Simulation summary

low-density a-InGaZnO₄ (ρ = 4.75 g/cm³), Ga atom (neighbours O at 1.82, 1.85, 1.88 and 1.96 Å; nearest metal In at 2.94 Å; 2.52 Å from the defect) at interstitial H (charge +1; as a hydroxyl; nearest metals Zn at 2.4 Å, Ga at 2.5 Å, Ga at 2.6 Å, In at 2.8 Å and In at 3.0 Å)
functional: HSE06 ΔSCF on r2SCAN geometries
remark: not checked against measurements; a learned potential made the glass; includes a lasting rearrangement of the glass; without the cell's charged background, about 0.2 eV higher per unit of positive charge
Ga 2p binding energy relative to the average for gallium in the defect-free film: 1.01 eV